First-principles data

lanthanum stannate pyrochlore, barium-on-lanthanum substitution, on 1 of 8 sublattice sites
functional: DFT-r2SCAN
remark: doubtful: the moment doesn't fit the electron count, so bands are partly filled on this k-mesh
total spin magnetic moment of the cell: 0.742 μ_B
maximum spin magnetic moment on a single atom: 0.068 μ_B

Ta2Pt2AlIn (P-4m2)
functional: DFT-HSE06
cell volume per atom: 19 Å³/atom

Nb2Ru (P-3m1), neutral Nb vacancy (next to 2 Nb and 6 Ru), 54-atom cell
functional: DFT-HSE06
near-Fermi-level density of states (DOS, window half-width ≈ 0.4 eV): 0.421 states/eV per atom

tetragonal Ru4VSc3 (P4/mmm), tantalum-on-scandium substitution (14-fold site), on 1 of 12 sublattice sites
functional: DFT-r2SCAN
remark: doubtful
substitutional energy: -0.5 eV

BaAl2Ge2 (I4/mmm), Sn substituting for Ge, 1 in 10
functional: AM05
remark: doubtful: it includes the strain energy of another functional's geometry
substitutional energy: 0.5 eV

monoclinic Sn4Au2Ni (C2/m), (001) slab, 17.3 Å thick
functional: N12
near-Fermi-level density of states (DOS, window half-width ≈ 0.2 eV): 0.443 states/eV per atom

hexagonal Rh6SrGe3Si (P-6m2), neutral silicon self-interstitial, supercell of 33 atoms
functional: DFT-r2SCAN
maximum host-atom displacement Δr_max: 0.438 Å

Ti6Co7Al16 (Fm-3m), neutral Co-on-Ti antisite, 29-atom cell
functional: DFT-r2SCAN
mean outward displacement of first-shell atoms from the defect site: -0.048 Å
maximum host-atom displacement Δr_max: 0.507 Å